[r²SCAN] monoclinic Ni₂S in C2/c: wavelength of the reflectance dip = 440 nm, reflectance at the dip = 42 %
[r²SCAN] monoclinic Cu₃AsS in P2₁/m: wavelength of the reflectance dip = 480 nm, reflectance at the dip = 11 %
[r²SCAN] Ni2MnIn in I4/mmm: wavelength of the reflectance dip = 420 nm, reflectance at the dip = 36 %
[r²SCAN] monoclinic Mg₃IrSi₃ in C2/m: wavelength of the reflectance dip = 560 nm, reflectance at the dip = 48 %
[r²SCAN] Ca2PtGa12 in P4/mmm: wavelength of the reflectance dip = 690 nm, reflectance at the dip = 56 %
[r²SCAN] orthorhombic HfNb₂Sb in Cmcm: wavelength of the reflectance dip = 490 nm, reflectance at the dip = 48 %
[r²SCAN] Nb3WMo8 in Immm: wavelength of the reflectance dip = 560 nm, reflectance at the dip = 56 %
[r²SCAN] tetragonal Ca₂AgAu₃Sn₄ in P-4m2: wavelength of the reflectance dip = 610 nm, reflectance at the dip = 43 %
[r²SCAN] rhombohedral YPd₃Pt₂ in R-3m: wavelength of the reflectance dip = 470 nm, reflectance at the dip = 39 %
[r²SCAN] rhombohedral Nd₂Zn₁₅Ge₂ in R-3m: wavelength of the reflectance dip = 610 nm, reflectance at the dip = 60 %
[r²SCAN] tetragonal LaTiRh₂Al in I-4m2: wavelength of the reflectance dip = 580 nm, reflectance at the dip = 49 %
[r²SCAN] tetragonal NbPt₆Zn in P4/mmm: wavelength of the reflectance dip = 620 nm, reflectance at the dip = 57 %